First-principles data

the Pt(111)/wz-Al₀.₆₇Sc₀.₃₃N(0001)/Pt(111) heterostructure under short-circuit conditions (8 cation planes thick, ordered alloy with zigzag chains of the rarer cation, fcc Pt strained to fit the film, abrupt single-domain model, with 1/3 N removed and 1/3 O added for each outermost cation at its top interface, polarized away from the top interface, at the interface that the polarization points away from) was studied in r2SCAN+rVV10 (remark: not checked against measurements), where its area-normalised count of contacts from film aluminum to electrode platinum equals 7.2 per nm², its smallest interatomic separation between film-side Al and electrode-side Pt equals 3.00 Å and its mean interfacial bond length between film Al and electrode Pt equals 3.01 Å.